Relaxed structures from a DFT study of interstitial Cu at the P core of the 90° Shockley partial in InP (F-43m)

They can include metastable forms and reference structures, such as a clean host or a free molecule. Learned potentials proposed many of the starting structures, and made any amorphous part.

The defect in the dipole's cell (CuIn288P288, charge +1), relaxed in r2SCAN:
577
Lattice="20.4103 -20.5032 0.021 22.9027 20.5032 -0.0398 0 0 16.707" pbc="T T T"
P 11.417 -10.662 0.025
P 18.674 -10.675 0.006
In 21.088 -9.822 0.004
P 21.134 -7.262 0.004
P 28.297 -7.268 0.003
In 8.954 -6.363 0.018
In 23.541 -6.399 0.002
In 30.692 -6.433 0.023
P 30.78 -3.866 0.016
P 37.699 -3.932 -0.005
P 8.851 -3.809 0.016
P 23.695 -3.838 -0.001
In 3.967 -2.977 0.007
In 18.929 -2.986 -0.001
In 26.099 -2.959 -0.006
P 19.366 -0.452 -0.008
In 1.109 0.429 0.004
In 8.183 0.405 0.036
P 36.877 2.941 -0.004
P 22.075 2.987 -0.009
In 17.378 3.893 -0.006
In 24.489 3.864 -0.011
P 17.445 6.438 0.001
P 24.603 6.419 -0.005
P 31.884 6.364 0.043
In 19.834 7.278 -0.004
In 27.022 7.267 0.003
In 34.306 7.26 -0.005
P 12.646 9.785 -0.015
P 19.845 9.831 0.004
P 27.057 9.827 -0.004
In 15.039 10.615 0.025
In 22.241 10.691 -0.009
In 29.476 10.689 0.01
P 22.186 13.25 -0.013
P 29.444 13.25 -0.013
In 17.394 14.023 0.002
In 24.592 14.106 -0.019
In 19.644 17.499 -0.035
P 3.53 -0.441 0.068
In 31.864 3.786 0.119
P 15.01 13.167 0.081
In 14.545 0.591 0.196
In 33.178 -3.083 0.296
P 33.932 -0.616 0.906
In 12.054 0.593 1.463
P 36.006 -0.625 1.743
P 12.753 -3.716 1.929
In 12.674 -6.294 2.032
P 30.054 -0.498 2.013
In 25.388 0.446 1.995
In 40.85 0.454 2.038
P 11.424 3.037 2.013
In 6.753 3.893 2.032
In 13.785 3.936 2.047
In 9.06 7.274 2.029
In 23.231 17.514 2.048
P 22.839 20.058 2.047
P 17.623 -17.504 2.091
In 20.036 -16.645 2.096
P 19.911 -14.093 2.094
P 27.078 -14.063 2.067
In 15.031 -13.261 2.1
In 22.318 -13.241 2.092
P 15.036 -10.683 2.095
P 22.282 -10.685 2.089
P 29.443 -10.685 2.077
In 31.851 -9.911 2.083
In 10.217 -9.757 2.118
In 17.464 -9.821 2.096
In 24.68 -9.823 2.089
P 31.839 -7.369 2.09
P 17.517 -7.255 2.101
P 24.714 -7.267 2.087
P 10.233 -7.173 2.105
In 19.942 -6.403 2.094
In 27.109 -6.423 2.083
P 27.227 -3.864 2.081
P 5.222 -3.814 2.108
P 20.099 -3.843 2.099
In 36.523 -3.133 2.088
In 22.521 -2.968 2.082
In 29.619 -3.038 2.099
In 7.647 -2.913 2.143
In 15.28 -2.927 2.06
P 15.907 -0.44 2.118
P 22.95 -0.428 2.061
In 4.782 0.43 2.133
In 18.279 0.422 2.108
P 4.388 2.976 2.072
P 18.508 2.98 2.083
P 25.71 2.993 2.065
In 35.543 3.733 2.08
In 20.901 3.849 2.083
In 28.161 3.828 2.076
P 35.507 6.325 2.07
P 21.01 6.406 2.084
P 28.245 6.394 2.085
P 13.84 6.472 2.081
In 16.246 7.248 2.088
In 30.677 7.245 2.135
In 23.409 7.277 2.085
P 16.251 9.796 2.102
P 23.443 9.837 2.08
P 30.708 9.825 2.099
In 18.639 10.657 2.092
In 25.853 10.698 2.082
P 18.586 13.213 2.101
P 25.817 13.26 2.071
In 20.975 14.085 2.075
In 28.234 14.13 2.078
P 20.842 16.641 2.052
In 34.216 -6.551 2.2
P 7.234 -0.376 2.255
P 33.034 2.886 2.257
P 34.182 -4.012 2.41
In 32.353 0.421 2.653
P 12.319 -0.417 3.856
In 28.832 0.43 4.044
In 37.092 0.45 3.975
In 11.646 -2.883 4.09
P 26.45 -0.439 4.134
P 39.562 -0.433 4.056
P 14.923 2.972 4.121
P 36.85 2.985 4.149
P 7.872 3.104 4.143
In 39.293 3.847 4.133
In 10.264 3.933 4.111
P 10.252 6.477 4.12
P 24.436 16.648 4.143
In 19.647 17.536 4.119
P 21.225 -17.519 4.183
In 23.627 -16.662 4.185
P 16.277 -14.1 4.182
P 23.502 -14.108 4.181
In 25.897 -13.256 4.173
In 18.699 -13.243 4.181
P 11.422 -10.675 4.197
P 18.676 -10.685 4.179
P 25.847 -10.703 4.175
In 28.241 -9.88 4.167
In 13.835 -9.763 4.174
In 21.09 -9.83 4.178
P 21.138 -7.272 4.177
P 28.233 -7.336 4.174
P 13.861 -7.18 4.153
In 30.638 -6.601 4.171
In 16.312 -6.363 4.185
In 23.541 -6.403 4.174
In 9.033 -6.233 4.196
P 30.639 -4.077 4.175
P 37.712 -3.903 4.19
P 16.432 -3.8 4.192
P 23.685 -3.847 4.169
P 9.066 -3.628 4.201
In 3.94 -2.988 4.186
In 18.898 -2.965 4.18
In 26.086 -2.984 4.165
P 3.534 -0.447 4.176
P 19.364 -0.434 4.236
In 1.133 0.435 4.152
In 14.716 0.398 4.195
In 21.793 0.435 4.179
P 29.356 2.948 4.187
P 22.089 2.987 4.167
In 17.312 3.824 4.163
In 24.505 3.857 4.157
P 17.411 6.385 4.177
P 24.619 6.419 4.166
P 31.88 6.357 4.247
In 19.808 7.237 4.171
In 34.31 7.243 4.166
In 12.649 7.277 4.167
In 27.037 7.282 4.169
P 12.636 9.822 4.171
P 19.838 9.796 4.168
P 27.083 9.851 4.166
In 15.047 10.585 4.189
In 22.233 10.671 4.169
In 29.505 10.737 4.177
P 15.036 13.13 4.231
P 22.186 13.229 4.156
P 29.511 13.317 4.161
In 17.394 14.046 4.191
In 24.588 14.094 4.156
In 31.844 3.781 4.334
In 8.358 0.586 4.383
In 32.922 -3.122 4.456
P 32.261 -0.646 5.137
In 10.844 0.587 5.654
P 30.181 -0.633 5.955
P 36.12 -0.444 6.137
In 40.817 0.435 6.149
In 29.574 -3.121 6.241
In 36.524 -2.955 6.209
In 25.359 0.462 6.249
P 11.429 3.038 6.176
In 13.82 3.852 6.224
In 28.127 3.858 6.248
P 13.834 6.414 6.239
In 9.059 7.265 6.221
P 18.621 13.179 6.243
P 25.806 13.242 6.245
In 21.002 14.085 6.242
In 28.222 14.107 6.243
P 20.832 16.643 6.212
In 23.227 17.525 6.228
P 22.844 20.072 6.196
P 17.597 -17.518 6.266
In 20.019 -16.66 6.269
P 19.9 -14.104 6.272
P 27.076 -14.07 6.276
In 22.309 -13.252 6.27
In 15.072 -13.217 6.27
P 15.053 -10.653 6.258
P 22.274 -10.693 6.269
P 29.436 -10.689 6.262
In 31.837 -9.904 6.282
In 10.219 -9.762 6.284
In 17.48 -9.811 6.266
In 24.672 -9.832 6.261
P 31.784 -7.356 6.307
P 17.529 -7.253 6.258
P 24.702 -7.277 6.266
P 10.233 -7.176 6.281
In 34.164 -6.623 6.28
In 27.1 -6.451 6.268
In 19.952 -6.403 6.264
In 12.673 -6.296 6.266
P 27.187 -3.897 6.265
P 5.2 -3.844 6.265
P 20.106 -3.848 6.257
P 12.742 -3.713 6.271
In 22.527 -2.976 6.26
In 7.614 -2.919 6.266
In 15.249 -2.911 6.303
P 6.99 -0.432 6.317
P 22.956 -0.439 6.265
In 4.622 0.424 6.299
In 18.121 0.429 6.31
P 4.378 2.981 6.259
P 18.485 2.976 6.257
P 25.691 3.005 6.257
In 20.891 3.835 6.251
In 6.753 3.882 6.259
In 35.636 3.851 6.282
P 21.003 6.398 6.259
P 28.234 6.416 6.266
P 35.556 6.409 6.257
In 16.231 7.229 6.267
In 23.407 7.263 6.253
In 30.664 7.272 6.31
P 16.254 9.79 6.276
P 23.439 9.825 6.256
P 30.703 9.843 6.273
In 18.655 10.622 6.258
In 25.851 10.682 6.254
P 15.661 -0.375 6.419
P 33.213 2.951 6.437
P 34.194 -3.986 6.506
In 33.827 0.483 6.833
Cu 35.696 -5.09 7.93
P 10.573 -0.435 8.031
In 29.123 0.438 8.201
In 37.361 0.424 8.185
In 25.891 -13.204 8.349
In 28.27 -9.824 8.35
P 13.895 -7.227 8.33
P 16.485 -3.841 8.347
In 26.097 -2.959 8.347
In 11.271 -2.902 8.262
P 19.366 -0.452 8.346
P 39.736 -0.462 8.283
P 26.643 -0.433 8.264
In 21.768 0.44 8.332
P 7.932 2.982 8.325
P 22.074 2.988 8.345
P 29.391 2.977 8.315
P 15.001 3.108 8.336
In 10.293 3.892 8.276
In 17.377 3.896 8.35
In 24.489 3.865 8.343
In 39.294 3.863 8.327
P 10.253 6.442 8.303
P 24.602 6.42 8.349
In 12.654 7.242 8.327
In 34.307 7.259 8.35
P 12.642 9.797 8.34
P 27.057 9.828 8.35
In 22.248 10.687 8.346
P 22.191 13.247 8.341
P 29.443 13.25 8.341
In 24.598 14.105 8.334
P 24.452 16.66 8.316
In 19.677 17.496 8.311
P 21.215 -17.522 8.359
In 23.614 -16.659 8.363
P 16.28 -14.086 8.364
P 23.507 -14.1 8.359
In 18.702 -13.234 8.363
P 11.418 -10.664 8.378
P 18.674 -10.675 8.36
P 25.868 -10.654 8.352
In 13.844 -9.795 8.354
In 21.089 -9.823 8.358
P 21.135 -7.262 8.358
P 28.293 -7.267 8.36
In 8.954 -6.363 8.371
In 16.335 -6.393 8.352
In 23.542 -6.399 8.356
In 30.682 -6.424 8.399
P 30.769 -3.861 8.369
P 37.668 -3.922 8.352
P 8.851 -3.809 8.37
P 23.694 -3.838 8.352
In 3.965 -2.977 8.361
In 18.929 -2.986 8.352
P 3.529 -0.441 8.421
In 1.107 0.428 8.357
In 8.184 0.406 8.39
P 36.877 2.948 8.353
P 17.443 6.444 8.358
P 31.883 6.366 8.397
In 19.837 7.272 8.35
In 27.022 7.267 8.356
P 19.85 9.827 8.359
In 15.049 10.565 8.365
In 29.476 10.688 8.364
P 15.003 13.177 8.449
In 17.513 13.935 8.372
In 31.861 3.79 8.474
In 14.545 0.593 8.55
In 33.149 -3.049 8.666
P 33.925 -0.599 9.264
In 12.055 0.595 9.817
P 35.999 -0.612 10.104
P 12.754 -3.716 10.283
In 25.386 0.447 10.348
P 17.621 -17.508 10.443
In 20.035 -16.647 10.449
P 19.91 -14.095 10.448
P 27.079 -14.062 10.421
In 22.317 -13.242 10.446
P 15.036 -10.683 10.449
P 22.282 -10.685 10.443
P 29.445 -10.683 10.432
In 31.851 -9.906 10.45
In 24.68 -9.824 10.444
P 24.714 -7.268 10.443
In 19.942 -6.404 10.448
In 27.109 -6.423 10.445
In 12.674 -6.294 10.385
P 27.222 -3.864 10.434
In 22.522 -2.968 10.436
In 15.281 -2.927 10.413
P 30.05 -0.496 10.367
P 22.949 -0.428 10.414
In 40.848 0.449 10.396
P 4.389 2.976 10.425
P 11.425 3.04 10.367
P 18.508 2.982 10.437
P 25.71 2.993 10.419
In 35.542 3.732 10.441
In 20.901 3.849 10.438
In 28.162 3.827 10.43
In 6.753 3.894 10.386
In 13.786 3.939 10.401
P 35.507 6.325 10.426
P 21.009 6.408 10.441
P 28.245 6.394 10.438
P 13.84 6.477 10.436
In 9.061 7.276 10.385
In 16.244 7.258 10.446
In 23.409 7.277 10.44
P 23.442 9.837 10.438
In 25.853 10.698 10.438
P 25.816 13.26 10.428
In 21 14.083 10.438
In 28.233 14.13 10.432
P 20.828 16.636 10.415
In 23.224 17.513 10.402
P 22.837 20.056 10.401
In 15.031 -13.26 10.454
In 10.217 -9.757 10.472
In 17.464 -9.821 10.45
P 31.832 -7.365 10.455
P 17.517 -7.256 10.454
P 10.233 -7.173 10.458
P 5.221 -3.814 10.46
P 20.099 -3.843 10.452
In 36.51 -3.109 10.494
In 29.612 -3.034 10.46
In 7.647 -2.912 10.495
P 15.907 -0.44 10.471
In 4.782 0.431 10.486
In 18.28 0.423 10.462
In 30.677 7.246 10.489
P 16.247 9.816 10.469
P 30.708 9.825 10.452
In 18.649 10.637 10.454
P 18.613 13.197 10.501
In 34.201 -6.543 10.612
P 7.234 -0.375 10.607
P 33.032 2.891 10.61
P 34.159 -3.994 10.771
In 32.343 0.431 11.019
P 12.319 -0.417 12.209
In 11.646 -2.882 12.442
P 39.562 -0.434 12.414
In 28.826 0.432 12.4
In 37.089 0.442 12.36
P 21.225 -17.519 12.536
In 23.627 -16.661 12.538
P 16.276 -14.101 12.535
P 23.504 -14.107 12.534
In 25.899 -13.254 12.527
In 18.698 -13.244 12.534
P 18.676 -10.686 12.533
P 25.85 -10.701 12.529
In 28.245 -9.876 12.525
In 13.835 -9.762 12.528
In 21.089 -9.831 12.532
P 21.137 -7.272 12.53
P 28.241 -7.333 12.532
P 13.861 -7.18 12.507
In 16.312 -6.362 12.538
In 23.54 -6.403 12.528
In 9.033 -6.232 12.549
P 30.639 -4.069 12.526
P 16.432 -3.8 12.545
P 23.685 -3.847 12.523
In 3.938 -2.988 12.537
In 18.899 -2.965 12.534
In 26.086 -2.985 12.521
P 3.535 -0.447 12.529
P 26.445 -0.439 12.487
In 1.134 0.435 12.506
In 14.716 0.399 12.548
In 21.793 0.435 12.533
P 29.358 2.95 12.541
P 14.923 2.973 12.474
P 22.09 2.987 12.521
P 36.849 2.98 12.508
P 7.873 3.104 12.496
In 17.311 3.827 12.515
In 39.292 3.845 12.486
In 10.264 3.935 12.466
In 24.505 3.856 12.511
P 17.409 6.39 12.532
P 24.619 6.419 12.521
P 10.253 6.479 12.474
In 19.807 7.239 12.53
In 34.31 7.245 12.521
In 12.65 7.281 12.525
In 27.037 7.282 12.523
P 12.638 9.824 12.531
P 19.835 9.797 12.539
P 27.084 9.851 12.521
In 22.231 10.672 12.527
In 29.505 10.737 12.531
P 22.185 13.231 12.527
P 29.511 13.317 12.515
In 24.588 14.094 12.515
P 24.434 16.648 12.494
In 19.641 17.535 12.495
P 11.422 -10.674 12.551
In 30.648 -6.593 12.553
P 37.706 -3.9 12.57
P 9.066 -3.627 12.554
P 19.365 -0.434 12.589
P 31.88 6.357 12.601
In 15.043 10.606 12.569
P 15.026 13.149 12.629
In 17.385 14.05 12.569
In 8.358 0.586 12.736
In 31.848 3.781 12.693
In 32.917 -3.116 12.861
P 32.249 -0.629 13.492
In 10.844 0.586 14.007
P 30.171 -0.63 14.311
P 36.117 -0.497 14.495
In 40.822 0.439 14.505
P 11.429 3.036 14.53
P 22.848 20.074 14.549
P 17.599 -17.515 14.618
In 20.02 -16.659 14.622
P 19.901 -14.103 14.625
P 27.079 -14.068 14.629
In 22.31 -13.251 14.624
In 15.073 -13.217 14.624
P 15.053 -10.653 14.612
P 22.275 -10.693 14.623
P 29.445 -10.684 14.616
In 31.846 -9.884 14.645
In 10.219 -9.761 14.637
In 17.48 -9.811 14.619
In 24.672 -9.831 14.615
P 17.529 -7.253 14.612
P 24.702 -7.277 14.619
P 10.233 -7.176 14.634
In 27.101 -6.451 14.622
In 19.951 -6.403 14.617
In 12.673 -6.296 14.619
P 27.189 -3.897 14.62
P 5.2 -3.843 14.616
P 20.106 -3.848 14.611
P 12.742 -3.713 14.624
In 29.578 -3.123 14.599
In 22.527 -2.977 14.615
In 36.502 -3.041 14.639
In 7.614 -2.919 14.619
P 22.956 -0.439 14.619
In 25.359 0.461 14.604
P 4.379 2.982 14.613
P 18.485 2.976 14.608
P 25.692 3.004 14.611
In 20.891 3.835 14.605
In 6.754 3.884 14.612
In 13.82 3.851 14.577
In 28.129 3.858 14.603
In 35.636 3.854 14.638
P 13.834 6.41 14.593
P 21.004 6.397 14.615
P 28.235 6.416 14.619
P 35.557 6.411 14.611
In 16.228 7.236 14.623
In 9.062 7.271 14.576
In 23.406 7.264 14.607
P 16.243 9.789 14.646
P 23.438 9.825 14.612
P 30.704 9.843 14.627
In 18.635 10.642 14.622
In 25.85 10.682 14.608
P 18.598 13.196 14.629
P 25.807 13.242 14.601
In 20.977 14.095 14.606
In 28.222 14.108 14.597
P 20.837 16.653 14.579
In 23.227 17.526 14.582
P 31.84 -7.341 14.658
In 34.226 -6.53 14.728
In 15.249 -2.911 14.656
P 6.989 -0.433 14.67
In 4.622 0.425 14.652
In 18.121 0.429 14.662
In 30.664 7.272 14.665
P 34.19 -3.986 14.849
P 15.661 -0.375 14.771
P 33.218 2.947 14.792
In 33.84 0.474 15.183
P 10.572 -0.436 16.383
In 37.361 0.413 16.523
In 11.271 -2.903 16.615
P 39.744 -0.451 16.635
P 26.644 -0.433 16.619
In 29.125 0.439 16.554
In 10.29 3.889 16.63
P 21.216 -17.521 16.712
In 23.614 -16.658 16.717
P 16.279 -14.088 16.717
P 23.508 -14.1 16.712
In 18.701 -13.235 16.716
In 25.891 -13.204 16.701
P 25.868 -10.654 16.704
In 13.844 -9.795 16.708
In 28.27 -9.824 16.7
P 13.895 -7.227 16.683
In 16.335 -6.393 16.705
P 16.485 -3.84 16.701
In 21.768 0.439 16.686
P 7.93 2.98 16.678
P 29.391 2.978 16.67
P 15.001 3.105 16.689
In 39.293 3.859 16.68
P 10.251 6.438 16.656
In 12.652 7.239 16.679
P 24.457 16.661 16.668
